{"compound": "Fe3Co", "space_group": "R-3m", "method": "r2SCAN", "mean density of states in a window of roughly ±0.2 eV centred on EF [states/eV per atom]": 0.309, "average vF [10⁵ m/s]": 6.287, "spin polarisation in the vicinity of the Fermi level [%]": -23.23, "maximum site-projected spin moment [μB]": 2.603}
{"compound": "GeSi4", "space_group": "Imma, No. 74", "method": "GFN1-xTB (tight binding)", "average volume per atom [Å^3/atom]": 22}
{"compound": "ZrSeTe", "system": "2D form", "method": "PBEsol", "E_vac − EF [eV]": 4.9}
{"compound": "strontium chloride", "space_group": "P4_2/mnm, No. 136", "method": "r2SCAN", "highest phonon frequency at q = 0 for the cell used in the calculation [cm-1]": 233.3, "ΔE (vs. Pnnm phase) [meV per atom]": 1.12}